Simulation summary

At the r2SCAN+rVV10 level, GaBa2AsN [P21/m, no. 11] shows a colour CIELAB (L*) of 60, a colour CIELAB (a*) of 0.00, a colour CIELAB (b*) of -2 and a colour CIELAB (C*) of 2. At the r²SCAN level, NpNi2Ge2 [I4/mmm] shows a colour CIELAB (L*) of 71, a colour CIELAB (a*) of 1, a colour CIELAB (b*) of 4 and a colour CIELAB (C*) of 5.